Simulation summary

At the CCSD(T)//ωB97X-D3(BJ) level, dissociative electron attachment to gas-phase PFBr2 yielding Br⁻ and PFBr (remark: not checked against measurements) shows a thermodynamic energy threshold E_thr at 0 K of -0.55 eV.
At the r2SCAN-D4//ωB97X-D3(BJ) level, the gas-phase dissociative electron attachment e⁻ + SiMe2(tBu) → SiMe(tBu) + CH3⁻ (remark: not checked against measurements) shows a thermodynamic energy threshold E_thr at 0 K of 2.97 eV.
According to B2GP-PLYP-D3(BJ)//ωB97X-D3(BJ), the gas-phase ion-pair formation e⁻ + InMe(NH2)2 → InMe(NH2)⁺ + NH2⁻ + e⁻ (remark: not checked against measurements) has a thermodynamic energy threshold E_thr at 0 K of 8.66 eV.
According to r2SCAN-D4//ωB97X-D3(BJ), the gas-phase dissociative ionization e⁻ + InMe3(NMe3) → InMe3 + NMe3⁺ + 2 e⁻ (remark: not checked against measurements) has a thermodynamic energy threshold E_thr at 0 K of 8.28 eV.